{"formula": "wurtzite gallium nitride", "case": "cobalt substitutional on gallium, charge +1, spin 5/2, about C3v symmetry, nucleus: Ga with 4 N at 1.93 to 1.98 Å, 3.2 Å from the atom with the most spin, mean of 6 alike", "xc": "r²SCAN on HSE06 geometries", "remark": "the isotropic part lacks core polarization; in a test radical the isotropic part was over 25% off the all-electron value", "⁶⁹Ga isotropic hyperfine coupling [MHz]": -3.15, "Ga-69 dipolar hyperfine constant A_dip (A∥ = A_iso + 2A_dip) [MHz]": 1.60}
{"formula": "beta-Ga2O3", "sg": "C2/m", "case": "Ca on Ga's site next to a vacancy of O, charge +3, spin 1, on the Ga site with 4 O at a mean 1.84 Å and the O site with 3 Ga at a mean 1.91 Å, about C1 symmetry, nucleus: Ga with 4 O at 1.81 to 1.91 Å, 1.91 Å from the atom with the most spin, mean of 2 alike", "xc": "r²SCAN on HSE06 geometries", "remark": "the isotropic part lacks core polarization; in a test radical the isotropic part was over 25% off the all-electron value", "⁶⁹Ga isotropic hyperfine coupling [MHz]": -37.8, "Ga-69 dipolar hyperfine constant A_dip (A∥ = A_iso + 2A_dip) [MHz]": -0.68}
{"formula": "zinc-blende GaAs", "sg": "F-43m", "case": "C on As's site next to a vacancy of As, charge +1, spin 1/2, about Cs symmetry, nucleus: Ga with 4 As at 2.45 to 2.48 Å, 4.0 Å from the atom with the most spin, mean of 2 alike", "xc": "PBEsol on HSE06 geometries", "remark": "this charge is never the stable one; the isotropic part lacks core polarization", "⁶⁹Ga isotropic hyperfine coupling [MHz]": 53.6, "Ga-69 dipolar hyperfine constant A_dip (A∥ = A_iso + 2A_dip) [MHz]": 3.10}